DFT results

β-phase Si₃N₄ (0001) surface functionalized with NH₂ at 6.0 groups/nm² and NH at 6.0 groups/nm², etch step (*N)2(*NH)Ti(NH2) + HF(g) + H2O(g) → (*N)2(*NH)TiF + H2O(g) + NH3(g) (HF replacing NH2, with H2O as the proton's relay; Ti in place of the reacting Si atom), periodic slab with a lateral area of 1.50 nm² | HSE06-D3(BJ)//r2SCAN+rVV10 | theoretical initial thin-slab band gap including surface states 4.12 eV | pre-reaction highest occupied energy level of the slab with respect to vacuum -4.87 eV | slab LUMO energy vs. vacuum before the reaction step -0.75 eV | theoretical gap between the highest occupied and lowest unoccupied levels of the thin slab, surface states included, after the step and loss of any gaseous product 4.07 eV | highest occupied energy level of the slab relative to vacuum after the reaction step and removal of any gaseous product -5.10 eV | vacuum-aligned lowest unoccupied level of the product slab, free of gaseous products -1.03 eV
α-cristobalite SiO₂(101) slab terminated with F at an areal density of 4.9 nm⁻², etch step (*O)2SiF2 + HF(g) + HF(g) → (*O)SiF3 + *OH + HF(g) (HF breaking the Si-O back bond, with a second HF as the proton's relay; once the site has reacted with 1 HF), periodic slab with a lateral area of 1.63 nm² | HSE06-D3(BJ)//r2SCAN+rVV10 | theoretical initial thin-slab band gap including surface states 8.18 eV | pre-reaction highest occupied energy level of the slab with respect to vacuum -10.2 eV | slab LUMO energy vs. vacuum before the reaction step -2.02 eV | theoretical thin-slab band gap including surface states at the transition state 8.01 eV | theoretical gap between the highest occupied and lowest unoccupied levels of the thin slab, surface states included, after the step and loss of any gaseous product 8.07 eV | highest occupied energy level of the slab relative to vacuum after the reaction step and removal of any gaseous product -10.07 eV
(2×1)-reconstructed Si(100) surface with each dimer atom capped by a single H, etch step (*Si)2(*SiH)CH + F2(g) → (*Si)2CHF + *SiHF (F2 breaking the C-Si dimer bond; C in place of the reacting Si atom), periodic slab with a lateral area of 1.18 nm² | r2SCAN+rVV10 (remark: its k-points omit Γ, so the gap may be too wide) | theoretical initial thin-slab band gap including surface states 1.64 eV
Si0.5Ge0.5(100)-(2×1), with one Cl on each dimer atom, etch step (*Ge)2(*GeCl)SiCl + HCl(g) → (*Ge)2SiCl2 + *GeHCl (HCl breaking the Si-Ge dimer bond), at the Si that starts bonded to Cl at 2.04, Ge at 2.38, Ge at 2.39 and Ge at 2.46 Å, whose 2.46 Å bond breaks, 1.22 nm² cell | r2SCAN+rVV10 (remark: its k-points omit Γ, so the gap may be too wide; one random arrangement of the alloy) | theoretical initial thin-slab band gap including surface states 1.48 eV | theoretical thin-slab band gap including surface states at the transition state 1.45 eV | theoretical band gap of the thin slab with adsorbed products, including surface states 1.48 eV